Simulation summary

orthorhombic BaPtIn4 (#63) was studied in DFT-r2SCAN, where its interband ε2 (0.5 eV) equals 87, its interband ε2 (0.75 eV) equals 58, its interband ε2 (1 eV) equals 42, its interband ε2 (1.25 eV) equals 37, its interband ε2 (1.5 eV) equals 30 and its interband ε2 (2 eV) equals 17.

trigonal CaAgGa2Al2 (#164) was studied in DFT-r2SCAN, where its field gradient Vzz (Ca) equals 0.55 ×10²¹ V/m², its field gradient's asymmetry (Ca) equals 0.00, its quadrupole coupling size (Ca) equals 0.539 MHz, its highest NQR line (Ca) equals 0.116 MHz, its field gradient Vzz (Ag) equals -1.24 ×10²¹ V/m² and its field gradient's asymmetry (Ag) equals 0.00.

Within r2SCAN shifted to the HSE06 gap+SOC, hexagonal bismuth tellurochloride (#186) is found to have a refractive index at 589 nm (across c) of 3.73 and a refractive index at 589 nm (along c) of 3.19.

Within r2SCAN+rVV10, triclinic SeI2Cl (#1) is found to have a calculated least direct gap with spin-orbit coupling of 1.55 eV.